Calculated properties

* [Zr(C₆H₅O₇)(OH)₂(H₂O)₂]− in water, capped octahedral, singlet, ligand bound by 1 alcohol O and 2 carboxyl O, protonated at carboxyl O; ligand, in any protonation state: citrate: B3LYP-D4/C-PCM with no outer waters length of the Zr–O bond to the ligand's alcohol group 2.080 Å, Zr–O(carboxy) bond length, shortest 2.209 Å, longest bond distance between Zr and a carboxyl O of the ligand 2.266 Å, smallest Zr–O bond length to a hydroxido ligand 2.033 Å, longest Zr–OH bond length 2.039 Å, minimum Zr–O(H2O) bond distance 2.329 Å